Crystal & Space group & System & Theory & Remark & Result \\
\hline
cubic PtAl2 & No. 225 & Mo at the Pt position & r2SCAN meta-GGA & - & q_Bader(Mo) -3.34 e; μ(Mo) 0 μB; trace of the relaxation volume tensor 4.2 Å³; closest Mo-Al contact 2.58 Å \\
bare Mo(110) & - & surface Mo atom (bonded to 10 Mo, and to 2 C of the adsorbate; 0.1 Å above the adsorbate-free surface's top heavy atom; one of 2 alike) beside intact adsorbed C2H2, coverage 0.89 per nm² & r2SCAN on r2SCAN+rVV10 geometries & - & ground-state partial charge on Mo from Bader analysis 0.30 e; q_Bader(Mo) with the core hole (hole charge included) -0.15 e \\
low-density a-SiO2 with one extra Mo atom & - & charge: 0, configurational average over supercells & r2SCAN meta-GGA & the glass is a bond-switching model & Bader charge of Mo at the highest-energy point of the migration path 0.55 e; total magnetisation at the diffusion saddle point 4 μB; Mo nearest-neighbor distance at the top of the migration barrier 2.05 Å; elastic strain energy of the glass network at the migration transition state 1.60 eV \\
OH- and H-passivated Ge(100)-2×1 (one of each per dimer, OH lining one side of the row and H the other) & - & Mo atom (bonded to 2 O and 2 Cl, and to O of the surface) of intact adsorbed MoO2Cl2, surface concentration Γ = 0.78 nm⁻² & r2SCAN on r2SCAN+rVV10 geometries & less sure, as electrons probably drifted into a level that the hole pulls down & q_Bader(Mo) with the core hole (hole charge included) 2.13 e; adsorbate's uptake of Bader electrons in response to core ionisation (overstates the charge transfer) 0.71 \\
NbSi2 & P6222 & Mo on Nb's site & r2SCAN meta-GGA & - & q_Bader(Mo) 0.27 e; μ(Mo) 0 μB; trace of the relaxation volume tensor -3.8 Å³; closest Mo-Si contact 2.59 Å; closest Mo-Nb contact 3.26 Å \\
adsorbate-free Rh (111) facet & - & Mo atom (in Cl2MoO; bonded to O and 2 Cl, and to 2 Rh of the surface) of reacted MoOCl4 (split into Cl2MoO (on Rh) and 2 × Cl (on Rh)), surface concentration Γ = 1.01 nm⁻² & r2SCAN on r2SCAN+rVV10 geometries & other products may be lower & ground-state partial charge on Mo from Bader analysis 1.76 e; q_Bader(Mo) with the core hole (hole charge included) 1.31 e; adsorbate's uptake of Bader electrons in response to core ionisation (overstates the charge transfer) 1.23 \\
hexagonal Ru & No. 194 & (0001) cleavage through a layer of substitutional Mo on Ru sites, Γ_Mo = 3.95 nm⁻² (1 per 4 primitive 2D cells), cell charge q = 0, cut between atomic planes spaced by 2.13 Å, post-cleavage state with Mo on the geometry-optimized surface & r2SCAN meta-GGA & - & q_Bader(Mo) 0.70 e; closest Mo-Ru contact 2.581 Å; signed perpendicular distance Δz of Mo above the outermost atom of the host -0.01 Å \\
extra Mo atom in organosilicate glass (SiCOH) with CH2 as a quarter of its bridges & - & charge: 0, configurational average over supercells & r2SCAN meta-GGA & the glass is a bond-switching model & Bader net charge qB of Mo at the initial site of the migration path 1.21 e \\
amorphous SiO2 surface at a coverage of 4.1 OH per nm² & - & Mo atom (in Cl2Mo; bonded to 2 Cl, and to 3 O of the surface) of the adsorbed product of the step O-H* + (O)2MoCl3* → (O)3MoCl2* + HCl (earlier: MoCl5 binds at O-H and loses Cl as HCl, then the grafted group loses Cl as HCl to another O-H), surface concentration Γ = 0.69 nm⁻² & r2SCAN on r2SCAN+rVV10 geometries & one small patch, and a learned potential made the glass; the surface is metastable, as it has a lower form; the product may have lower forms & ground-state partial charge on Mo from Bader analysis 2.34 e; q_Bader(Mo) with the core hole (hole charge included) 2.06 e; Mo local magnetic moment (spin part, ground state) 0.81 μB; local spin magnetic moment on Mo in the core-hole state 0.68 μB; adsorbate's uptake of Bader electrons in response to core ionisation (overstates the charge transfer) 0.72 \\